DFT results

According to DFT (LDA), GaBN2 [Aem2] has an average electron effective mass of 0.67 mₑ.
At the rMS-RPBEl level, ordered Cd0.75Hg0.25Te [Pm-3m] shows a D(E) averaged from about 0.2 eV below to about 0.2 eV above EF of 0.436 states/eV per atom.
According to OFR2, Al3As2Sb [P-3m1] has an atomic volume of 20 Å3/atom.
At the HSE06+D3 level, ordered In0.875Ga0.125Te0.375Se0.625 [P3m1] (-1.5% isotropic strain within the (0001) plane) shows a computed band gap of 0.8 eV.